At the r2SCAN+rVV10 level, I4/mmm NbPd3(101) on Im-3m W(111) shows an ideal work of separation of 5.57 J/m², a shortest film–substrate distance of 2.57 Å and a work function difference (NbPd₃ minus W) of -0.161 eV.

According to r2SCAN+rVV10, a strontium bismuth tantalate (100)/calcium sulfide (100) junction has an ideal work of separation of 1.16 J/m², a shortest film–substrate distance of 2.25 Å and an interface dipole of 1.82 eV.

According to r2SCAN+rVV10, Fm-3m Mg2Ge(110) on Pa-3 MgSe2(100) has an ideal work of separation of 1.86 J/m², a shortest film–substrate distance of 2.55 Å and an interface dipole of -0.0665 eV.

At the r2SCAN+rVV10 level, a potassium sulfide (111)/rubidium sulfide (111) junction shows an ideal work of separation of 0.495 J/m², a shortest film–substrate distance of 3.20 Å and an interface dipole of 0.767 eV.

According to r2SCAN+rVV10, a tellurium dioxide (100)/barium peroxide (110) junction has an ideal work of separation of 0.549 J/m², a shortest film–substrate distance of 2.19 Å and an interface dipole of 0.805 eV.

At the r2SCAN+rVV10 level, I4/mcm W2B(001) on I4/mmm Ba2ZrS4(001) (remark: this method failed a lab check: work of separation) shows an ideal work of separation of 1.72 J/m².

At the r2SCAN+rVV10 level, Pnma InSbS3(001) on F-43m InSb(111)A shows an ideal work of separation of 0.302 J/m², a shortest film–substrate distance of 2.75 Å and an interface dipole of 0.298 eV.

At the r2SCAN+rVV10 level, Pm-3m HfRu(100) on Pm-3m BaNbO3(100) shows an ideal work of separation of 2.71 J/m², a shortest film–substrate distance of 2.20 Å and a work function difference (HfRu minus BaNbO₃) of 1.97 eV.

According to r2SCAN+rVV10, a nickel monoaluminide (110)/manganese aluminum (001) junction has an ideal work of separation of 3.24 J/m², a shortest film–substrate distance of 2.40 Å and a work function difference (NiAl minus MnAl) of 1.03 eV.

At the r2SCAN+rVV10 level, I-42m Ag2BaGeS4(100) on P63mc PbI2(0001) [4H polytype] shows an ideal work of separation of 0.177 J/m², a shortest film–substrate distance of 3.52 Å and an interface dipole of 0.175 eV.

According to r2SCAN+rVV10, Im-3m Fe(110) on Fm-3m Fe3Si(110) has an ideal work of separation of 5.44 J/m², a shortest film–substrate distance of 2.40 Å and a work function difference (Fe minus Fe₃Si) of 0.264 eV.

According to r2SCAN+rVV10, Pa-3 PdSb2(110) on R-3m RbHoSe2(10-14) (remark: this method failed a lab check: work of separation) has an ideal work of separation of 0.726 J/m².

At the r2SCAN+rVV10 level, a lithium chloride (100)/barium stannate (100) junction shows an ideal work of separation of 0.811 J/m², a shortest film–substrate distance of 1.98 Å and an interface dipole of 0.697 eV.

According to r2SCAN+rVV10, an InGaAs₂ (001) [zincblende (100)]/cesium sulfide (001) junction has an ideal work of separation of 0.614 J/m², a shortest film–substrate distance of 2.25 Å and an interface dipole of 2.15 eV.

At the r2SCAN+rVV10 level, P42/nmc Nb4O5(100) on I-42d CuInSe2(110) (remark: this method failed a lab check: work of separation) shows an ideal work of separation of 1.90 J/m².

At the r2SCAN+rVV10 level, cadmium (0001) on N-terminated tungsten carbide-structured tantalum nitride (0001) shows an ideal work of separation of 1.48 J/m², an adhesion work (no more than twice the surface energy of the metal) of 0.919 J/m², an equilibrium contact angle of 0 ° and an interfacial distance of 2.11 Å.